First-principles data

Compound, Space group, Method, Result
Cd1 Cu2 Pr2, C2/m, DFT (r2SCAN), heat of formation -0.3 eV atom⁻¹
Hg1 Mg4 S5, I-4, hybrid DFT (HSE06), theoretical band gap E_g 3.5 eV
Li3PS4, I-42m, DFT (r2SCAN), theoretical band gap E_g 3.3 eV
Pd3 Sn1 Sr3, Cmcm, r2SCAN+rVV10, shear modulus μ 20 GPa; Young's modulus 53 GPa